1. Al4InP2As3 (100) surface (space group Imm2), 6.0-Å-thick slab: DFT (r2SCAN) electron affinity 4.93 eV
2. YSI, sheet: DFT (LDA) electron affinity 4.13 eV
3. InNaFr2F6 (110) surface (space group Fm-3m), 9.5-Å-thick slab: hybrid DFT (HSE06) electron affinity 2.12 eV
4. InScN2 (11-20) surface (space group P3m1), 8.9-Å-thick slab: HISS electron affinity 2.85 eV
5. Sb4S3Te3 (space group P2/m), sheet, 3 layers: TPSS (remark: doubtful: the cells may differ in a second way, such as a distortion that only some of them made, so their differences needn't come from the stated change) electron affinity 4.83 eV
6. Mg2HgZn2Te5 (space group Imm2), (100) surface, 6.7 Å film: HISS electron affinity 3.24 eV
7. Cd5S2Se3 (100) surface (space group Imm2), 6.3-Å-thick slab: hybrid DFT (HSE06) electron affinity 3.80 eV
8. GaAlP2 (space group P21/m), (001) surface, 19.3 Å film: DFT (r2SCAN) electron affinity 3.87 eV